First-principles data

Within rev-vdW-DF2 on r2SCAN+rVV10 geometries, the reaction Ta-O + NH3 → Ta-NH2 + H-O of one molecule with one Ta-O bond in amorphous-phase Ta2O5 (mean of representative bonds, n = 3) (remark: the same calculation in r2SCAN+rVV10 missed its lab check on reaction energies; a learned potential made the glass; the search is unsure in glasses with a metal; at some sites the attacked bond doesn't fully break) is found to have an overall reaction energy from the free gas molecule and guest-free glass to the product (negative if downhill) of 1.27 eV.